KRuO3 (R-3m); DFT (PBEsol); DOS within ~0.4 eV of E_F 0.372 states/eV per atom
Ti5Ta3C4 (Cm), nitrogen on the carbon site (next to 2 Ta and 4 Ti), site fraction 1/8; DFT (PBEsol); DOS within ~0.4 eV of E_F 0.661 states/eV per atom
quadruple perovskite EuCu3Mn4O12, bismuth on the manganese site, site fraction 1/8; DFT (PBEsol) (remark: not the ground state); DOS within ~0.4 eV of E_F 0.537 states/eV per atom; spin polarization near the Fermi level 64.50 %; total spin magnetic moment of the cell 28.11 μ_B; largest local magnetic moment (spin contribution) 6.268 μ_B
W6CoNi3Al6 (P-6); SOGGA; DOS within ~0.4 eV of E_F 0.815 states/eV per atom
Ru2NiCuAl2 (P4mm), neutral aluminum-site vacancy (14-fold site), periodic cell with 24 atoms; hybrid DFT (HSE06); DOS within ~0.4 eV of E_F 0.648 states/eV per atom
Ca2Rh3P (R-3m), neutral calcium-site vacancy, periodic cell with 24 atoms; DFT (LDA); DOS within ~0.4 eV of E_F 0.558 states/eV per atom
yttrium tetraboride (P4/mbm), calcium on the yttrium site, site fraction 1/8; r²SCAN+rVV10; DOS within ~0.4 eV of E_F 0.116 states/eV per atom
Co6Pd (P-3m1); rVV10; DOS within ~0.4 eV of E_F 1.020 states/eV per atom; spin polarization near the Fermi level -59.39 %; largest local magnetic moment (spin contribution) 1.779 μ_B
RuSn2 (I4/mcm), germanium on the tin site, 25% Ge-doped; DFT (LDA); DOS within ~0.4 eV of E_F 0.617 states/eV per atom
V3Ga2N (P4132), Cl substituting for N, 1 in 4; DFT (PBEsol); DOS within ~0.4 eV of E_F 0.719 states/eV per atom
NbMo6 (C2/m); optB88-vdW; DOS within ~0.4 eV of E_F 0.598 states/eV per atom
Mo6Cr7 (R-3m); rMS-RPBEl; DOS within ~0.4 eV of E_F 1.081 states/eV per atom
InGa5N5As (Cm), tin on the gallium site (site 2 of 5), site fraction 1/15; mBEEF; DOS within ~0.4 eV of E_F 0.069 states/eV per atom
SrAl (Cmcm); hybrid DFT (HSE06); DOS within ~0.4 eV of E_F 0.613 states/eV per atom
MgHfZn2 (P4/mmm); BLYP; DOS within ~0.4 eV of E_F 0.395 states/eV per atom
Ti2RuZn (P4/mmm); optB88-vdW; DOS within ~0.4 eV of E_F 0.618 states/eV per atom
MgCuO2 (Cmme), silver on the copper site, site fraction 1/8; DFT (r2SCAN); DOS within ~0.4 eV of E_F 0.275 states/eV per atom
PdSnF6 (P-31c), In substituting for Pd, 1 in 6; optB88-vdW; DOS within ~0.4 eV of E_F 0.501 states/eV per atom
perovskite Ti3AlC; DFT (LDA); DOS within ~0.4 eV of E_F 0.634 states/eV per atom
Hf3FeN (Cmcm); r²SCAN+rVV10; DOS within ~0.4 eV of E_F 0.562 states/eV per atom
CaRuPd2Ga4 (R-3m), neutral gallium antisite on the palladium site, periodic cell with 32 atoms; DFT (LDA); DOS within ~0.4 eV of E_F 0.375 states/eV per atom
CoIn4 (R-3m), cadmium on the indium site (12-fold site), site fraction 1/28; SG4; DOS within ~0.4 eV of E_F 0.462 states/eV per atom
Mo5Ag2 (I4/mmm), zinc on the silver site, 25% Zn-doped; rVV10; DOS within ~0.4 eV of E_F 0.810 states/eV per atom
MgGa8 (I4/mmm); DFT (r2SCAN); DOS within ~0.4 eV of E_F 0.364 states/eV per atom; maximum phonon frequency at Γ (simulation cell) 206.3 cm^-1